Crystal  Symmetry  Method  Onset of direct absorption at 1 per μm [eV]  Computed onset above band gap [eV]  Onset of direct absorption at 10 per μm [eV]  Direct absorption at 589 nm [per μm]  Efficiency of an ideal solar cell 0.5 μm thick by direct absorption [%]
C16H14N2S3  P-1  r²SCAN+rVV10 shifted to the HSE06 gap  4.32  0.03  4.44  0.00  0.0
ScPuO5  C2/c  r²SCAN shifted to the HSE06 gap  2.97  0.09  3.16  0.00  4.8